{"compound": "Ba2Al(010) surface", "space_group": "C2/m, #12", "system": "6.8-Å-thick slab", "method": "PBEsol", "mean density of states in a window of roughly ±0.2 eV centred on EF [states/eV per atom]": 1.331}
{"compound": "RhCo2(100) surface", "space_group": "P4/nmm, #129", "system": "6.5-Å-thick slab", "method": "PBEsol", "mean density of states in a window of roughly ±0.2 eV centred on EF [states/eV per atom]": 1.403, "spin polarisation near the Fermi level [%]": -34.79, "maximum atom-resolved spin moment [Bohr magnetons]": 1.879}
{"compound": "Ca2PdAu", "system": "(010) film, roughly 9 angstroms thick, using the ordered phase's crystallographic axes", "method": "HSE06", "remark": "doubtful", "mean density of states in a window of roughly ±0.2 eV centred on EF [states/eV per atom]": 0.420}
{"compound": "Sr2Cu3O5(100) surface", "space_group": "Cmmm, #65", "system": "5.8-Å-thick slab", "method": "BLYP", "mean density of states in a window of roughly ±0.2 eV centred on EF [states/eV per atom]": 0.385}
{"compound": "Ti4Ir3(0001) surface", "space_group": "P63/m, #176", "system": "11.0-Å-thick slab", "method": "HSE12s", "mean density of states in a window of roughly ±0.2 eV centred on EF [states/eV per atom]": 0.608}
{"compound": "Hf2CuGa(110) surface", "space_group": "Fm-3m, #225", "system": "9.2-Å-thick slab", "method": "PBEsol", "mean density of states in a window of roughly ±0.2 eV centred on EF [states/eV per atom]": 0.867}
{"compound": "Mg2Au3Bi(110) surface", "space_group": "P4/mmm, #123", "system": "4.7-Å-thick slab", "method": "PBEsol", "remark": "doubtful", "mean density of states in a window of roughly ±0.2 eV centred on EF [states/eV per atom]": 0.549}
{"compound": "NdScGe(001) surface", "space_group": "I4/mmm, #139", "system": "7.9-Å-thick slab", "method": "PBEsol", "remark": "doubtful: the average over energy may be far from the value at the Fermi level itself, and can even change the other way", "mean density of states in a window of roughly ±0.2 eV centred on EF [states/eV per atom]": 2.433}
{"compound": "MgYRh4Sb2(11-20) surface", "space_group": "R-3m, #166", "system": "8.9-Å-thick slab", "method": "r2SCAN", "mean density of states in a window of roughly ±0.2 eV centred on EF [states/eV per atom]": 0.512}
{"compound": "TaW2MoP4", "space_group": "P-6m2", "system": "(11-20) surface, 6.5 Å film", "method": "r2SCAN+SOC", "mean density of states in a window of roughly ±0.2 eV centred on EF [states/eV per atom]": 0.747}
{"compound": "Ir5RhAl6(010) surface", "space_group": "Cmmm, #65", "system": "12.7-Å-thick slab", "method": "MS0", "mean density of states in a window of roughly ±0.2 eV centred on EF [states/eV per atom]": 0.297}
{"compound": "Ta2Co3Sn(10-10) surface", "space_group": "P63/mmc, #194", "system": "12.9-Å-thick slab", "method": "vdW-DF3-opt2", "mean density of states in a window of roughly ±0.2 eV centred on EF [states/eV per atom]": 1.283}
{"compound": "Sc2HfCu", "system": "(110) film, ~9 Å thick, indexed on the ordered crystal's axes, outermost Cu replaced by Mn", "method": "PBEsol", "mean density of states in a window of roughly ±0.2 eV centred on EF [states/eV per atom]": 1.654, "spin polarisation near the Fermi level [%]": -33.97, "maximum atom-resolved spin moment [Bohr magnetons]": 3.356}
{"compound": "ScHf2Zn9(100) surface", "space_group": "C2/m, #12", "system": "12.5-Å-thick slab", "method": "r2SCAN+SOC", "mean density of states in a window of roughly ±0.2 eV centred on EF [states/eV per atom]": 0.579}
{"compound": "NbW3Mo8(010) surface", "space_group": "Cmmm, #65", "system": "4.7-Å-thick slab", "method": "vdW-DF", "mean density of states in a window of roughly ±0.2 eV centred on EF [states/eV per atom]": 1.673}
{"compound": "VFe2Pt2", "space_group": "C2/m, #12", "method": "r2SCAN", "remark": "doubtful", "mean density of states in a window of roughly ±0.2 eV centred on EF [states/eV per atom]": 0.670, "spin polarisation near the Fermi level [%]": -22.14, "maximum atom-resolved spin moment [Bohr magnetons]": 3.005}